Computed values

Q: What does r2SCAN ΔSCF on r2SCAN+rVV10 geometries give for a surface Al atom (bonded to 6 Ni and 4 Al, and to B of the adsorbate; level with the adsorbate-free surface's top heavy atom; one of 2 alike) beside reacted B2H6 (split into B2H5 (on Al and Ni) and H (on Ni)) on NiAl(110) (clean surface) (surface concentration Γ = 1.08 nm⁻²) (remark: its lab check passed, but had no case like this; other products may be lower)?
A: The Al 2p3/2 BE shift from the substrate signal is 0.27 eV, the Al 2p3/2 initial-state shift vs. the substrate line is 0.42 eV and the Al 2p3/2 final-state shift vs. the substrate line is -0.15 eV.

Q: What does transition-state theory on HSE06-D3(BJ)//r2SCAN+rVV10 with a ωB97M-V cluster correction give for the reaction Ge2H6(g) → GeH3* + GeH3* (dissociative adsorption) at the two atoms of one dimer (bare Si and bare Si) on chlorine-passivated (2×1) reconstruction of the silicon (001) surface, outside the reaction site (A = 2.36 nm² per surface cell) (remark: r2SCAN+rVV10 missed its lab check on barriers; a lower path may exist)?
A: The log10 of the gas-surface reaction rate in s⁻¹ per free site at a reactant gas pressure of 1 Torr and 400 °C is 0.0, the log10 of the gas-surface reaction rate in s⁻¹ per free site at a reactant gas pressure of 1 Torr and 600 °C is 0.5, the log10 of the gas-surface reaction rate in s⁻¹ per free site at a reactant gas pressure of 1 Torr and 800 °C is 0.8, the log10 of the gas-surface reaction rate in s⁻¹ per free site at a reactant gas pressure of 1 Torr and 1000 °C is 1.1, the lg(k/s⁻¹), adsorbed state → TS, at 400 °C is 5.2 and the lg(k/s⁻¹), adsorbed state → TS, at 600 °C is 6.9.

Q: What does DD-PBE0 on HSE06 geometries give for a substitutional Cl impurity at the O site in monoclinic ZrO2 (space group P2_1/c) (charge 0, spin 1/2, on the O site with 3 Zr at a mean 2.09 Å, about C1 symmetry, nucleus: Zr with 7 O at 2.06 to 2.30 Å, 5.58 Å from the atom with the most spin) (remark: not checked against measurements)?
A: The ⁹¹Zr quadrupole coupling constant CQ is -25.7 MHz.

Task: estimate the HSE06 on r2SCAN geometries result for a Zn atom (bonded to 4 O; 2.99 Å from the defect) at interstitial H (charge -1; as a hydroxyl; nearest metals Zn at 2.4 Å, Zn at 2.4 Å, Zn at 2.4 Å, Zn at 2.9 Å and Zn at 3.0 Å) in amorphous InGaZnO4 (remark: such values missed their lab check; a learned potential made the glass; metals trap two of the electrons, and in HSE06 such forms are almost never as stable as charge +1; includes a lasting rearrangement of the glass).
Answer: C_Q(⁶⁷Zn) 25.9 MHz

Q: What does HSE06 give for P_ad on free-standing ML h-BN (remark: such sites, shapes and spins missed their lab check)?
A: The Bader net charge on phosphorus in charge state -1 is -0.24 e.

Q: What does optB88-vdW//r2SCAN+rVV10 give for MoF6 adsorbed on a full inhibitor layer of bis(dimethylamino)dimethylsilane (bound by SiMe2(NMe2)2 + H* → SiC4H12N* + C2H7N; 2.1 per nm²), less one molecule per cell, on a-SiO2 slab with 4.1 surface OH per nm² (A = 1.45 nm² per cell) (remark: not checked against measurements; its electronic state is in doubt; one patch of a glass that a learned potential made; the reference layer relaxed to a lower form; the slab has a lower form)?
A: The molecular ΔE_ads (negative for binding) is -0.61 eV.

Task: estimate the HSE06 (partly with r2SCAN force constants) + T-matrix and Boltzmann transport result for a substitutional F impurity at the O site in Mg1 O1 (defect charge +1, conc. 1E20 cm-3, temp. 300 K, relaxation-time approx., w/o free-carrier scattering) (remark: the same calculation in r2SCAN missed its lab check on dopants that give free carriers; the defect's scattering is probably a little low).
Answer: frequency below which phonons contribute 50% of κL 6.1 THz and phonon MFP Λ at κ_cum/κL = 50% 39 nm

Task: estimate the rev-vdW-DF2//r2SCAN+rVV10 result for the reaction Hf(hfac)4* → Hf vacancy + Hf(hfac)4(g) at a top Hf atom (originally bonded to already come out onto the surface, 6.3 Å from its site, and has 6 F) on HfO2(-111) (monoclinic, fluorinated surface, 18.3 F/nm²) (restructured surface, 1.31 nm² supercell) (remark: not checked against measurements; crowded by its periodic images; the surface has many rebuilt forms, and lower ones may exist; the surface is metastable, as it has a lower form).
Answer: energy required for desorption of the etch product 1.91 eV